CH3* on hfac-precovered Ir(111) (1.9 hfac/nm²), 1.61 nm² cell, hfac: hexafluoroacetylacetonate
functional: optB88-vdW//rev-vdW-DF2
remark: the same calculation in rev-vdW-DF2 missed its lab check on clean surfaces
adsorption energy (negative if bound): -2.09 eV

atom of iodine bound to the silicon-terminated (10-12) face of TaSi2 already covered with 17.7 tantalum atoms per square nanometer, supercell area of 1.53 nm²
functional: rev-vdW-DF2
remark: this method missed its lab check on clean surfaces; the surface itself rearranges; the layer has a lower arrangement that the search missed
adsorption energy (negative if bound): -4.22 eV

TiF4 adsorbate on a bare m-HfO2(-111) slab, molecular adsorbate, areal density 0.76 nm⁻²
functional: RPBE-D3//r2SCAN+rVV10
remark: not checked against measurements
adsorption energy (negative if bound): -1.74 eV

AsH3 on GaN(0001), top Ga atoms three-quarters OH-terminated and one-quarter H2O-terminated, molecular adsorbate, areal density 0.95 nm⁻²
functional: rev-vdW-DF2//r2SCAN+rVV10
remark: not checked against measurements; the slab has an unscreened polarization field; the surface is metastable, as it has a lower form
adsorption energy (negative if bound): -0.18 eV

NF3 adsorbed on monolayer WSe2 (freestanding), molecular adsorbate, areal density 0.66 nm⁻²
functional: ωB97M-V//r2SCAN+rVV10
remark: not checked against measurements
adsorption energy (negative if bound): -0.19 eV

SiH2Cl2 on Ge(111) terminated by one Cl atom per surface Ge atom, molecular adsorbate, areal density 0.80 nm⁻²
functional: r2SCAN+rVV10
remark: not checked against measurements
adsorption energy (negative if bound): -0.24 eV

WF6 on H-terminated 4H-SiC(000-1), all top-layer C dangling bonds capped by H, molecular adsorbate, areal density 1.02 nm⁻²
functional: HSE06-D3//r2SCAN+rVV10
remark: not checked against measurements; the program warned about an electronic state; the gap nearly closes, so it's sensitive to the cell and method
adsorption energy (negative if bound): -0.37 eV

I adatom on the Si-terminated (011) facet of PtSi, with lattice parameters b < a < c and 4.4 PF3 per nm² preadsorbed, supercell area of 1.58 nm²
functional: rev-vdW-DF2
remark: this method missed its lab check on clean surfaces; the layer rearranges into a lower form than its reference; an adsorbed state may be short-lived; the search may have missed a lower arrangement of the layer
adsorption energy (negative if bound): -2.18 eV
change in adsorption energy from the clean surface (positive if weaker): 0.55 eV

SiH2I2 on IrSi(011) (axes b < a < c), Si termination, precovered with 8.9 Cl per nm², supercell area of 1.57 nm²
functional: optB88-vdW//rev-vdW-DF2
remark: the same calculation in rev-vdW-DF2 missed its lab check on clean surfaces; it may split as it lands
adsorption energy (negative if bound): -0.59 eV

RuCl4 adsorbed on Al-terminated RuAl(100) precovered with 4.7 C2H5 per nm², 1.07 nm² cell
functional: rev-vdW-DF2
remark: this method missed its lab check on clean surfaces; the layer rearranges into a higher form than its reference, and a lower one may exist
adsorption energy (negative if bound): -4.28 eV
change in adsorption energy from the clean surface (positive if weaker): 2.55 eV

SiH3Cl on Si-terminated tetragonal WSi2(112) with 4.8 CH3 nm⁻² preadsorbed, supercell area of 1.24 nm²
functional: RPBE//rev-vdW-DF2
remark: the same calculation in rev-vdW-DF2 missed its lab check on clean surfaces
adsorption energy (negative if bound): 0.19 eV
change in adsorption energy from the clean surface (positive if weaker): 0.05 eV

atomic F adsorbed on Al-terminated Al3Ta(110) precovered with 17.2 F per nm², supercell area of 1.4 nm²
functional: rev-vdW-DF2
remark: this method missed its lab check on clean surfaces; the surface itself rearranges; the layer rearranges into a lower form than its reference; the layer has a lower arrangement that the search missed; may include a further rebuilding of the surface; the layer is metastable
adsorption energy (negative if bound): -4.78 eV
change in adsorption energy from the clean surface (positive if weaker): 0.81 eV

CO on Mo(110) with 10.7 preadsorbed F atoms per nm², supercell area of 1.12 nm²
functional: RPBE//rev-vdW-DF2
remark: the same calculation in rev-vdW-DF2 missed its lab check on clean surfaces; the layer rearranges into a higher form than its reference, and a lower one may exist; the layer has a lower arrangement that the search missed
adsorption energy (negative if bound): -1.13 eV
change in adsorption energy from the clean surface (positive if weaker): 0.32 eV

SiI3OCH3 on the Si-terminated ZrSi2(021) surface (axes c < a < b)
functional: r2SCAN+rVV10//rev-vdW-DF2
remark: the same calculation in rev-vdW-DF2 missed its lab check
adsorption energy (negative if bound): -0.81 eV
formation energy (against CH4(g), H2O(g), SiH4(g), HI(g) and H2(g)): -2.60 eV

CuI adsorbed on the H-precovered Al-terminated θ-CuAl2(001) surface (19.2 H atoms/nm²), supercell area of 1.46 nm²
functional: optB88-vdW//rev-vdW-DF2
remark: the same calculation in rev-vdW-DF2 missed its lab check on clean surfaces
adsorption energy (negative if bound): -3.27 eV
change in adsorption energy from the clean surface (positive if weaker): -0.09 eV

adsorbed CH2CCH2 on the Al/Cu-terminated (001) facet of the η2 phase of CuAl (lattice parameters a > c > b)
functional: r2SCAN+rVV10//rev-vdW-DF2
remark: the same calculation in rev-vdW-DF2 missed its lab check
adsorption energy (negative if bound): -2.46 eV
formation energy (against CH4(g) and H2(g)): 2.74 eV